Ca2CdZn2O5 [R3m] by MACE-MPA-0 (machine-learned potential) → elastic constant C44 11.29 GPa, Poisson's ratio (Hill average) 0.398, longitudinal speed of sound in a polycrystal 5.101 km/s, transverse speed of sound in a polycrystal 2.097 km/s, elastic Debye temperature 282.8 K